{"compound": "gas-phase reaction CoCp(CO)(py) → CoCp(CO) + pyridine", "system": "py: pyridine", "method": "PBE0-D3(BJ)", "remark": "a ground state's spin is unsure", "Co-N internuclear distance to the outgoing ligand in the undissociated reactant [Å]": 2.159, "summed Wiberg-Mayer bond order to the departing ligand": 0.23, "relaxed force constant of the dissociating bond [N/m]": 59, "Bader fragment charge of the leaving ligand before dissociation [e]": 0.06, "electronic dissociation energy to unrelaxed fragments [kJ/mol]": 77}